diamond cubic Si (Fd-3m), Ge on Si's site next to Zn on Si's site, charge -1, spin 1/2, about Cs symmetry, nucleus: Si with 3 Si at 2.33 to 2.36 Å and 1 Zn at 2.35 Å, 3.88 Å from the atom with the most spin, mean of 2 alike by PBEsol on HSE06 geometries (remark: sensitive to the k-mesh) → site spin magnetisation (Voronoi-cell integration) 0.030 electrons
HCl(ads) + O(ads) → OH(ads) + Cl(ads) on Al-terminated Al$_{3}$Ti(110) by harmonic transition-state theory on rev-vdW-DF2 (remark: this method missed its lab check on barriers; a lower minimum lies just before the saddle; no saddle was found on the path) → lg(k$_{f}$/s⁻¹) at 200 °C, site-normalised, unit coverages 13.0, lg(k$_{f}$/s⁻¹) at 300 °C, site-normalised, unit coverages 13.1, lg(k$_{f}$/s⁻¹) at 400 °C, site-normalised, unit coverages 13.1
elementary step Si$_{2}$H$_{6}$_ad → 2 SiH$_{3}$_ad on Mo(110) with a Cl precoverage of 5.3 × 10¹⁴ atoms/cm², 1.12 nm² cell by optB88-vdW//rev-vdW-DF2 (remark: not checked against measurements; an adsorbate has partly split; it may split as it lands; the layer rearranges into a higher form than its reference, and a lower one may exist) → energy change of the surface reaction, each species adsorbed on its own -0.51 eV
Al(CH₃)₂* + RhCl₃* -> Al(CH₃)₂Cl* + RhCl₂* on Al/Rh-terminated RhAl (110) by RPBE//rev-vdW-DF2 (remark: close to its periodic image, so may depend on the cell's size; no saddle, as the path falls straight to the products; the top lies below the separated reactants or products) → maximum energy along the proposed reaction path, relative to the separately adsorbed reactants -0.13 eV
beta-Ga2O3 (C2/m), Mg on Ga's site next to a vacancy of O, charge 0, spin 1/2, on the O site with 3 Ga at a mean 1.91 Å and the Ga site with 6 O at a mean 2.00 Å, about C1 symmetry, nucleus: O with 4 Ga at 1.87 to 2.07 Å, 1.87 Å from the atom with the most spin by DD-PBE0 on HSE06 geometries (remark: this charge is never the stable one) → ¹⁷O hyperfine coupling (A$_{xx}$ + A$_{yy}$ + A$_{zz}$)/3 -35.4 MHz, ¹⁷O axial hyperfine parameter b with A∥ = a + 2b -6.87 MHz, quadrupolar coupling constant χ of oxygen-17 -2.44 MHz, site spin magnetisation (Voronoi-cell integration) 0.041 electrons
rock-salt ScS (#225), r2SCAN structure by LAK + Boltzmann transport with a constant mean free path (remark: the same calculation in r2SCAN missed its lab check) → ordinary Hall coefficient R$_{0}$ in the weak-field limit at 295 K (negative for electron-like carriers) -1.76 ×10⁻¹⁰ m³/C
PbPdCa (#189), r2SCAN structure by PBEsol + Boltzmann transport with a constant relaxation time (remark: the same calculation in r2SCAN missed its lab check on Hall coefficients for a constant mean free path) → ordinary Hall coefficient for B ∥ a and ω$_{cτ}$ ≪ 1 at 295 K (R$_{H}$ < 0 for electrons) 3.98 ×10⁻¹⁰ m³/C, R$_{H}$ (ordinary, B → 0, B ∥ c, T = 295 K, negative if electron-like) 9.40 ×10⁻¹⁰ m³/C, direction-averaged initial slope dρ_H/dB of the ordinary Hall resistivity at 295 K (negative if electron-like) 5.79 ×10⁻¹⁰ m³/C
clean Si(001)-(2×1) with one C atom in the nearest equivalent top-layer site not bonded to the reaction site, reaction BH3(g) → BH2* + H* (dissociative adsorption) at the two atoms of one dimer (bare Si and bare Si), 2.36 nm² cell by RPBE//r2SCAN+rVV10 (remark: not checked against measurements) → pre-reaction adsorption energy, negative when bound -1.67 eV, reaction energy ΔE, separated reactants → product -1.66 eV
unsupported (011) nanosheet comprising 3 cationic layers of orthorhombic Pca21-HfO$_{2}$, polar axis c, bare, faces named by its polarization as cut by HSE06 on r2SCAN+rVV10 geometries (remark: not checked against measurements; the film left that phase as it relaxed, and what it became depends on the search; the k-mesh can miss a band edge) → IE (positive polar face) 6.85 eV, IP (P⁻ surface) 8.42 eV, electron affinity (EA) on the face with positive polarisation charge 1.58 eV, EA of the negatively polarized surface 3.14 eV, calculated band gap E$_{g}$ (counting any surface states) 5.28 eV
reduced-density amorphous InGaZnO$_{4}$ (ρ = 4.75 g cm⁻³), Ga atom (neighbours O at 1.81, 1.84 and 1.92 Å; H at 1.63 Å; nearest metal Zn at 2.95 Å; 1.63 Å from the defect) at an O vacancy holding one H (charge +1; as H on metal; the missing O was bonded to 2 Ga and 1 Zn; nearest metals Zn at 2.0 Å, Ga at 2.5 Å, Ga at 3.3 Å, In at 3.6 Å and In at 3.7 Å) by LAK on r2SCAN geometries (remark: such values missed their lab check; a learned potential made the glass; includes a lasting rearrangement of the glass) → C_Q(⁷¹Ga) -19.5 MHz, η$_{Q}$ 0.82
wurtzite Al0.75Sc0.25N with Mg on 8.33% of the cation sites and Zr on 8.33% of the cation sites, stress-free, one quasi-random Al28Sc12Zr4Mg4N48 cell by r2SCAN (remark: the same calculation in HSE06 missed its lab check) → calculated band gap E$_{g}$ (counting any defect levels) 2.63 eV
α-Al$_{2}$O$_{3}$ (0001) (hydroxylated, bridging OH: 15.3 nm⁻²), adsorbed product of the step O-H* + Si(OEt)4 → O-Si(OEt)3* + EtOH, coverage 0.73 per nm² by r2SCAN on r2SCAN+rVV10 geometries (remark: the product may have lower forms) → vacuum level with the adsorbate relative to that of the adsorbate-free surface -0.27 eV
lone gallium atom on a free-standing one-layer 1T-HfS$_{2}$ membrane with two S vacancies, one in each face and as near each other as possible, at the transition state for passing through by r2SCAN+rVV10 (remark: the spin state depends on the k-mesh) → Hirshfeld-partitioned spin magnetization on Ga 0.01 μB, M$_{tot}$ 1 μB
pristine RuAl(110), reacted GeH4 (split into GeH2 (on Ru) and 2 × H (on Ru)), coverage 1.00 per nm² by r2SCAN on r2SCAN+rVV10 geometries (remark: other products may be lower) → work function with the adsorbate present 4.90 eV
capacitor stack at 0 V (film: wurtzite AlN (0001), both electrodes: Ru (0001)), 6 cation planes thick, hcp Ru strained to fit the film, abrupt single-domain model by LDA on r2SCAN+rVV10 geometries (remark: not checked against measurements; the film is so thin that its interfaces distort its middle; sensitive to the k-mesh) → out-of-plane electric field E$_{z}$ inside the film (negative if antiparallel to P) 1.3 MV/cm
gas-phase dissociation RuCp(dmpd) → Ru(dmpd) + Cp, dmpd: 2,4-dimethylpentadienyl by ωB97M-V//ωB97X-D3(BJ) (remark: not checked against measurements) → BDE(0 K) 5.35 eV
fragmentation of an isolated SnCl$_{2}$(OH) molecule into SnCl$_{2}$⁻ and OH upon electron attachment by PBE0-D3(BJ)//ωB97X-D3(BJ) (remark: not checked against measurements) → 0 K thermochemical threshold energy 0.21 eV
amorphous SiO2 with 4.1 OH per nm², tricarbonyl(trimethylenemethane)ruthenium adsorbed on a full inhibitor layer of (3-aminopropyl)triethoxysilane (bound by APTES + H* → SiC7H18NO2* + C2H6O; 1.4 per nm²), less one molecule per cell,, 1.45 nm² cell by transition-state theory on rev-vdW-DF2//r2SCAN+rVV10 (remark: not checked against measurements; one patch of a glass that a learned potential made; the slab has a lower form; with estimated vibrations) → Arrhenius parameter E$_{a}$ of molecular desorption at 250 °C 0.59 eV, lg(k$_{des}$/s⁻¹), molecular desorption, T = 150 °C 10.5, lg(k$_{des}$/s⁻¹), molecular desorption, T = 250 °C 11.8, lg(k$_{des}$/s⁻¹), molecular desorption, T = 350 °C 12.7
wz-Ga$_{0.75}$Sc$_{0.25}$N with a cation-site Lu concentration of 12.5%, stress-free, one quasi-random Ga30Sc12Lu6N48 cell by r2SCAN+rVV10 → effective coordination number (ECN) of Ga 4.0, mean interatomic distance from Ga to its bonded neighbors 1.963 angstrom, effective coordination number (ECN) of Lu 4.0, mean interatomic distance from Lu to its bonded neighbors 2.164 angstrom, effective coordination number (ECN) of Sc 4.0, mean interatomic distance from Sc to its bonded neighbors 2.087 angstrom
amorphous indium gallium zinc oxide with an atomic ratio of In:Ga:Zn = 1:3:2, Zn atom (bonded to 5 O; 2.73 Å from the defect) at an O vacancy holding one H (charge -1; as H on metal; the missing O was bonded to 1 In and 3 Ga; nearest metals Ga at 1.8 Å, Ga at 2.2 Å, In at 2.2 Å, Ga at 2.4 Å and Ga at 3.0 Å) by r2SCAN (remark: such values missed their lab check; a learned potential made the glass; metals trap two of the electrons, and in HSE06 such forms are almost never as stable as charge +1; includes a lasting rearrangement of the glass) → ⁶⁷Zn quadrupolar coupling constant C_Q -20.3 MHz, η$_{Q}$ 0.66
bare Ru(0001), triethylaluminium adsorbed on a full inhibitor layer of (dimethylamino)trimethylsilane (bound by SiMe3(NMe2) → SiC5H14N* + ½ H2; 1.9 per nm²), less one molecule per cell,, 1.57 nm² cell, gas at 10 Pa by transition-state theory on optB88-vdW//r2SCAN+rVV10 (remark: not checked against measurements; with estimated vibrations) → log₁₀ of the equilibrium fractional surface coverage of the undissociated molecule at 250 °C, reactions excluded 0.0
amorphous In-Ga-Zn oxide (In:Ga:Zn = 10:1:1), In atom (neighbours O at 2.07, 2.08 and 2.09 Å; nearest metal In at 3.20 Å; 1.69 Å from the defect) with the most spin in its sphere at an O vacancy (charge +1; the missing O was bonded to 3 In; nearest metals In at 1.7 Å, In at 2.1 Å, In at 2.7 Å, In at 3.0 Å and In at 3.5 Å) by HSE06 on r2SCAN geometries (remark: not checked against measurements; a learned potential made the glass; the structure isn't a minimum in HSE06; this method's Ga and In couplings were 30 to 70% too small in two measured radicals; the isotropic part lacks core polarization; this form is never the stable one in HSE06) → ¹¹⁵In isotropic hyperfine coupling constant 3048 MHz, principal value of A(¹¹⁵In) with the smallest magnitude 2946 MHz, intermediate-magnitude principal value of the ¹¹⁵In hyperfine tensor 2951 MHz, ¹¹⁵In hyperfine interaction along the principal axis of strongest coupling 3247 MHz
a-ZrO$_{2}$, reaction Zr-O + H2 → Zr-H + H-O of one molecule with one Zr-O bond, at one 2.01 Å bond picked for a low transition state, with the attacked Zr bonded to 7 O, and the leaving O to 2 Zr at an angle of 150° to the bond, in the product by r2SCAN+rVV10 (remark: a learned potential made the glass; other bonds change too; the attacked bond doesn't fully break) → q$_{Bader}$(attacked Zr) 2.62 e, partial charge (Bader) on the leaving O -1.31 e, atoms-in-molecules (AIM) net charge of the molecule's attacking hydrogen -0.52 e, QTAIM charge of the transferred H atom 0.64 e
gaseous Zr(CF3)(OMe)3, name: trimethoxo(trifluoromethyl)zirconium by ωB97M-V//ωB97X-D3(BJ) → contribution of fluorine 2p atomic orbitals to the molecular orbital that loses an electron on vertical ionization 35 %, contribution of carbon 2p atomic orbitals to the molecular orbital that loses an electron on vertical ionization 24 %, contribution of carbon 2s atomic orbitals to the molecular orbital that loses an electron on vertical ionization 13 %, contribution of zirconium 4d atomic orbitals to the molecular orbital that loses an electron on vertical ionization 10 %, contribution of oxygen 2p atomic orbitals to the molecular orbital that loses an electron on vertical ionization 8 %, fraction of the vertically ionized orbital outside the occupied free-atom shells 5 %